Simulation summary

When Fe2Ni (space group I4/mmm) is calculated with DFT-r2SCAN, the net magnetic moment μ is 2.07 Bohr magnetons per atom.

When MnFeNi2 (space group Imm2) (-1% biaxial strain in the (100) plane) is calculated with DFT-PBEsol, the net magnetic moment μ is 0.00 Bohr magnetons per atom.